Simulation summary

We ran transition-state theory on PBE0-D3(BJ) with Lindemann falloff on the gas-phase reaction Al(CH3CH(CH2)CH3)2(acac) → AlH(CH3CH(CH2)CH3)(acac) + CH3C(CH2)CH3 (acac: acetylacetonate) (remark: the same calculation in ωB97M-V missed its lab check on main-group rates) and found that its log10(k/s⁻¹) at 300 °C and 100 Pa N₂ is -4.4.
When an ordered monolayer of the amine C4H11N (R-NH2 → RNH2*, R = butyl) on bare anatase TiO2(101) (5.17 molecules per nm², 2 per cell) is calculated with r²SCAN+rVV10 on rev-vdW-DF2 geometries (remark: not checked against measurements), the monolayer formation energy per molecule from the uncoated substrate and the vapor (negative values favorable) is -1.48 eV.
We ran rev-vdW-DF2 on *CNH → *CN + *H over Ru(101̄1) (remark: not checked against measurements) and found that its reaction energy at infinite separation of the adsorbed species is -0.28 eV.
When an O-site vacancy at the (010)-plane 180° domain wall in Pca2₁ orthorhombic HfO₂ (with the tetragonal pattern reversed and the polar layers in register, which is locally Pbca, charge +2, defect at (0.25, 0.25, 0.25) of the non-polar parent's cell, 4-fold O site, one defect per 53 Å² of wall) is calculated with PBEsol on r²SCAN+rVV10 geometries (remark: not checked against measurements; uncorrected for its images' field, which can attract the wall), the magnitude of ΔE between the domains on either side of the wall is 0.000 eV.
When N_{O}–Mg_{Si} in α-quartz SiO₂ (charge 0, spin 1/2, about C1 symmetry, nucleus: Si with 3 O at 1.59 to 1.62 Å and 1 N at 1.79 Å, 1.79 Å from the atom with the most spin) is calculated with DD-PBE0 on HSE06 geometries (remark: the isotropic part lacks core polarization), the ²⁹Si isotropic hyperfine coupling constant is 37.9 MHz and the anisotropic ²⁹Si hyperfine constant b (A∥ = a + 2b) is -1.38 MHz.
We ran r²SCAN+rVV10//rev-vdW-DF2 on CH2CCCHCHCHCC adsorbed on Al/Ir-terminated IrAl(110) (remark: the same calculation in rev-vdW-DF2 missed its lab check) and found that its formation energy ΔEf with respect to gaseous CH₄ and H₂ is 10.69 eV.
We ran transition-state theory on PBE0-D3(BJ) on the gas-phase reaction HfCl3(OMe) → HfHCl3 + HCHO (remark: not checked against measurements; the saddle lies below the separated products) and found that its log10 of the high-pressure-limit unimolecular rate constant k∞ in s⁻¹ at 200 °C is -15.3, its log10 of the high-pressure-limit unimolecular rate constant k∞ in s⁻¹ at 300 °C is -10.2 and its log10 of the high-pressure-limit unimolecular rate constant k∞ in s⁻¹ at 400 °C is -6.5.
We ran PBE0-D3(BJ) on the gas-phase reaction HfFCl3 → HfCl3 + F (remark: not checked against measurements) and found that its reaction enthalpy for bond cleavage at 298 K is 644.6 kJ/mol and its ΔS(298 K, 1 bar) for the reaction is 135 J/(mol K).